Simulation summary

formula, space group, case, functional, remark, substitution energy [eV]
TiSnS2Se2, P3m1, "P substituting for Se (site 3 of 4), 1 in 16", r²SCAN+D3(BJ), -, 1.7
La5Sb3, P63/mcm, "Bi substituting for Sb, 1 in 12", PET-OMat-S (machine-learned potential), -, 0.5
monoclinic AgAs3Sn2, "Cc, No. 9", "S incorporated on the As sublattice (SAs) (site 1 of 3), 1 out of 18", PET-OMAD-S (machine-learned potential), -, -0.2
tetragonal CN2Ti2V, "I4/mmm, No. 139", "Mo incorporated on the vanadium sublattice (Mo_V), 1 out of 5", LDA, doubtful: it includes the strain energy of another functional's geometry, 1.3
AgCu7, Fmmm, "Au substituting for Cu (site 2 of 3), 1 in 28", PBEsol, -, -0.2
cubic AuSc, "Pm-3m, No. 221", "Hf incorporated on the Sc sublattice (HfSc), 1 out of 16", r²SCAN+SOC, doubtful: it includes the strain energy of another functional's geometry, 0.9
tetragonal Cu9GeZn2, "P4/mmm, No. 123", "Al incorporated on the Zn sublattice (AlZn), 1 out of 8", r²SCAN+D3(BJ)-ATM, -, -0.5
alpha-CTa2, "P-3m1, No. 164", "Sn incorporated on the Ta sublattice (SnTa), 1 out of 18", PBEsol, -, 3.3
Nb3NiS6, P6322, "Ga substituting for Ni, 1 in 4", r2SCAN, -, 0.1
rhombohedral Ga4HgSb4Se, "R3m, No. 160", "Ge incorporated on the Ga sublattice (GeGa) (site 4 of 4), 1 out of 16", r2SCAN, -, 1.2
cubic IrSn2, "Fm-3m, No. 225", "Li incorporated on the Sn sublattice (LiSn), 1 out of 16", LDA, doubtful: it includes the strain energy of another functional's geometry, 0.3
tetragonal CuHfPt6, "P4/mmm, No. 123", "Ni incorporated on the Cu sublattice (NiCu), 1 out of 4", HSE06, doubtful, -0.6
monoclinic GeO4Sr2, "P21/c, No. 14", "H incorporated on the O sublattice (HO) (site 3 of 4), 1 out of 16", MACE-MPA-0 (machine-learned potential), -, 4.1
hexagonal SiSn2Ti3Zr3, "P-62m, No. 189", "Mn incorporated on the Zr sublattice (MnZr), 1 out of 9", r²SCAN+rVV10, doubtful: it includes the strain energy of another functional's geometry, 1.8
rhombohedral Ba3O9W2, "R-3c, No. 167", "Rb incorporated on the Ba sublattice (RbBa), 1 out of 6", PBEsol, -, 4.7
orthorhombic AuLa2Rh3Sb4, "C222, No. 21", "Ca incorporated on the La sublattice (CaLa), 1 out of 6", HSE06, -, 1.4